{"formula": "N₂H₄ on OH/H-terminated Ge(100)-(2×1), one of each per dimer, with the OH groups all on one side of the dimer row", "case": "0.78 intact molecules per nm²", "xc": "r²SCAN+rVV10", "shortest hydrogen bond donated by surface O-H groups, H···N distance [angstrom]": 1.74, "largest Δr(N–H) upon adsorption [angstrom]": 0.008, "largest change in N–N bond distance upon adsorption [angstrom]": 0.004}